First-principles data

- B2 PdAl (space group Pm-3m): hybrid DFT (HSE06) (remark: not checked against measurements) combined area of the spin-up and spin-down Fermi surfaces 37.8 Å⁻², average Fermi velocity 13.1 ×10⁵ m/s, electronic density of states at the Fermi energy, N(EF) 0.255 states/(eV atom)
- Al3Ni (space group Pnma): RPBE + defect scattering theory (remark: not checked against measurements) ρ0 per at.% excess Al (dilute limit, Ni vacancies) 16.7 μΩ cm, residual resistivity per at.% of excess Ni (dilute limit, with Ni on Al's site as the compensating defect, at the 8d Al site) 20.5 μΩ cm
- gaseous Ni(EtCp)F, name: (ethylcyclopentadienyl)fluoronickel: ωB97M-V//ωB97X-D3(BJ) (remark: the singlet is spin-contaminated, so the true gap is probably about twice this) relative electronic energy of the singlet (triplet = 0) 0.54 eV
- amorphous phase of In-Ga-Zn-O with 1:3:6 cation stoichiometry, O atom (bonded to 1 Ga and 2 Zn; 3.78 Å from the defect) at interstitial H (charge -1; as a hydroxyl; nearest metals Zn at 2.4 Å, Ga at 2.4 Å, Zn at 2.6 Å, Ga at 2.9 Å and Zn at 3.2 Å): HSE06 on r2SCAN geometries (remark: such values missed their lab check; a learned potential made the glass; it may ionize in a larger cell; metals trap two of the electrons, and in HSE06 such forms are almost never as stable as charge +1) C_Q(¹⁷O) 6.18 MHz
- GaCl2 + H2O dissociation channel of the isolated GaCl2(OH2) molecule: r2SCAN-D4//ωB97X-D3(BJ) (remark: not checked against measurements) bond dissociation energy (BDE) at 0 K 0.63 eV
- an isolated pair of neutral Cd and Ba atoms, lowest electronic state found, the interaction energy over the bare nuclei's repulsion: scalar-relativistic r2SCAN (remark: not checked against measurements) screening function at an interatomic distance of 2.4 Å 0.000128, screening function at an interatomic distance of 2.6 Å 7.48e-05, screening function at an interatomic distance of 2.8 Å 3.55e-05, screening function at an interatomic distance of 3 Å 1.34e-05, screening function at an interatomic distance of 3.25 Å 1.91e-06, screening function at an interatomic distance of 3.5 Å -8.46e-06
- acetic acid adsorbed on Si(100)-(2×1), with one H on each dimer atom, coverage 0.85 per nm², reacted: 1 of its O on 1 Si, 1 of its C on 1 Si, inserted into a surface bond, and in the surface 1 Si-Si bond opened: HSE06-D3//r2SCAN+rVV10 (remark: not checked against measurements; other products may be lower) energy of reactive adsorption from the gas phase, negative for exothermic adsorption -0.61 eV
- Mo(110)-(2×1) with 0.5 ML of O in threefold hollow sites, F atom (bonded to B, and to Mo of the surface) of intact adsorbed BF3, coverage 0.89 per nm²: PBEsol ΔSCF on r2SCAN+rVV10 geometries (remark: not checked against measurements) ΔEB(F 1s) relative to B-bonded F in BF3 gas with the surface's pre-adsorption work function added -4.18 eV
- reaction Ru(cymene)(chd)(g) + 43 O3(g) → Ru(s) + 16 CO2(g) + 43 O2(g) + 11 H2O(g), chd: 1,3-cyclohexadiene, cymene: p-cymene: RPBE//rev-vdW-DF2 (remark: this method missed its lab check, putting depositions too far uphill) electronic energy of reaction -151.20 eV, reaction Gibbs energy at 200 °C with all gaseous species at partial pressures of 1 bar -168.66 eV, reaction Gibbs energy at 300 °C with all gaseous species at partial pressures of 1 bar -172.45 eV, reaction Gibbs energy at 400 °C with all gaseous species at partial pressures of 1 bar -176.14 eV
- B-Ta2O5, interstitial H (H_{i}), with the pure elements as reservoirs: rev-vdW-DF2 with HSE06 band edges (remark: a lower state may be missing; not checked against measurements) E_form (EF at midgap) -0.81 eV, stable charge state q at midgap EF 1 e
- wurtzite ZnO with 8.33% Ca on the cation sublattice, (0001) film at -1% biaxial strain, one quasi-random Zn44Ca4O48 cell, single domain: DFT (r2SCAN) (remark: the same calculation in r2SCAN+rVV10 missed its lab check) d33,f along the film normal 6.13 pm/V
- 4H-SiC, vacancy–F defect pair (V_{Si}–F_{C}), on the hexagonal site of C and the quasi-cubic site of Si, net spin 0 μB at charge -1 and 1 μB at charge -2, in a metastable form at charge -2: hybrid DFT (HSE06) (remark: other motions may carry the capture; such barriers missed their lab check, and real ones can be far lower) Marcus barrier for hole capture in charge state -2 2.08 eV
- β-Si3N4 (space group P63/m), vanadium (V, which isn't a vacancy) on Si's site, net spin 1 μB at charge 0 and 2 μB at charge -1: HISS total mass-weighted distortion ΔQ (0/-1) 1.03 amu^½ Å, maximum atomic displacement between charge states 0 and -1 0.11 Å
- gas-phase reaction SiMe3(NHEt) → SiMe3(NH2) + C2H4: ωB97M(2)//PBE0-D3(BJ) (remark: not checked against measurements) HTS − H_reactants at 298 K, single step 287.1 kJ mol⁻¹
- La4Pb3 (space group I-43d), r2SCAN structure: LAK + Boltzmann transport with a constant relaxation time (remark: the same calculation in r2SCAN missed its lab check on Hall coefficients for a constant mean free path; its Fermi surface is small, so slight doping could change this greatly; it has a gap, or nearly one, in some functional, so may be no metal; the mean Hall coefficient's sign depends on the scattering that is assumed) ordinary Hall coefficient R0 in the weak-field limit at 295 K (negative for electron-like carriers) 351 ×10⁻¹⁰ m³/C
- gas-phase dissociative ionization e⁻ + MoO2Me → MoO2 + CH3⁺ + 2 e⁻: PBE0-D3(BJ)//ωB97X-D3(BJ) (remark: not checked against measurements) thermodynamic threshold energy at 0 K 12.96 eV